Calculated properties

Within HSE06, ordered Rb1.5K0.5TlF3 (C2/m) is found to have a computed band gap of 5.00 eV.
SrMg5Al2 (Immm) was studied in r2SCAN, where its resistivity times mean free path along worst axis equals 18.7 ×10⁻¹⁶ Ω m².
Sn2Se2S (Immm) was studied in r2SCAN+rVV10, where its field gradient Vzz (Sn) equals 9.58 ×10²¹ V/m², its field gradient's asymmetry (Sn) equals 0.04, its field gradient Vzz (Se) equals 4.87 ×10²¹ V/m², its field gradient's asymmetry (Se) equals 0.12, its field gradient Vzz (S) equals -16.7 ×10²¹ V/m² and its field gradient's asymmetry (S) equals 0.39.
Within r2SCAN, CaAu10Sn (Pmmm) is found to have a volume of 20.6 Å³ per atom.
Ba7SbSe5 (Cmcm) was studied in r2SCAN+rVV10, where its computed band gap with spin-orbit coupling equals 0.00 eV.
Within HSE06, LiTlPb2Br6 (R3) is found to have a computed band gap of 3.44 eV.
Sc4Pd3Cu (P4/mmm) was studied in r2SCAN, where its states at the Fermi level equals 0.58 per eV per atom.
Within r2SCAN, Co6InAs4 (P-6m2) is found to have a shear modulus of 51.4 GPa, a Young's modulus of 138 GPa, a Poisson ratio of 0.34, a density of 8.79 g/cm³, a hydrostatic bulk modulus of 145 GPa and a universal anisotropy index of 0.19.
SrCoRhGe2 (I-4m2) was studied in r2SCAN, where its field gradient Vzz (Sr) equals -4.45 ×10²¹ V/m², its field gradient's asymmetry (Sr) equals 0.01, its quadrupole coupling size (Sr) equals 32.8 MHz, its highest NQR line (Sr) equals 5.47 MHz, its field gradient Vzz (Co) equals -2.93 ×10²¹ V/m² and its field gradient's asymmetry (Co) equals 0.11.
BaBi5 (Immm) was studied in r2SCAN+rVV10, where its resistivity times mean free path along worst axis equals 19.3 ×10⁻¹⁶ Ω m².
Au8In2Sb (P-1) was studied in r2SCAN, where its states at Fermi level with spin-orbit coupling equals 0.31 per eV per atom.
Within r2SCAN+U+rVV10 shifted to the HSE06 gap, RbInCrBr6 (P312) is found to have a computed onset above band gap of 0.03 eV, an onset of direct absorption at 10 per μm of 2.41 eV, a direct absorption at 589 nm of 0.00 per μm and an efficiency of an ideal solar cell 0.5 μm thick by direct absorption of 8.6 %.
LaZrPd4Al2 (P-6m2) was studied in r2SCAN, where its volume equals 18.8 Å³ per atom.
Within r2SCAN, ZrCoRuGa (F-43m) is found to have a bulk modulus of 166 GPa.
La8MgCo2 (C2/m) was studied in r2SCAN, where its states at the Fermi level per eV per atom of its element (La 5d) equals 0.94, its states at the Fermi level per eV per atom of its element (La 4f) equals 0.10 and its states at the Fermi level per eV per atom of its element (Co 3d) equals 0.38.
Cs4KZn3F12 (Im-3m) was studied in r2SCAN, where its site moments (Zn) equals 0.11 μB.